formula; space group; functional; result
cubic ZrO2; Fm-3m; r²SCAN; nearest neighbours (Zr–O) 2.20 Å
TlCu₂TeCl₈; P1̄, no. 2; r²SCAN+rVV10; "nearest neighbours (Cu–Cl) 2.21 Å; nearest neighbours (Te–Cl) 2.52 Å; nearest neighbours (Tl–Cu) 3.20 Å"
Cd₃BeO₄; Pmn2₁, no. 31; r²SCAN; "nearest neighbours (Be–O) 1.64 Å; nearest neighbours (Cd–O) 2.17 Å"
CdICl; P2₁/m, no. 11; r²SCAN+rVV10; "nearest neighbours (Cd–Cl) 2.65 Å; nearest neighbours (Cd–I) 2.92 Å"
Ag3AsS3; C2/c; r²SCAN; "nearest neighbours (As–S) 2.26 Å; nearest neighbours (Ag–S) 2.47 Å"
MgWO₃(TeO₃); R3, no. 146; r²SCAN+rVV10; "nearest neighbours (W–O) 1.77 Å; nearest neighbours (Te–O) 1.92 Å; nearest neighbours (Mg–O) 2.04 Å"
Al₂Ge₂O₇; C2/c, no. 15; r²SCAN; "nearest neighbours (Ge–O) 1.70 Å; nearest neighbours (Al–O) 1.74 Å"
YbIn₃; Pm3̄m, no. 221; r²SCAN; nearest neighbours (Yb–In) 3.26 Å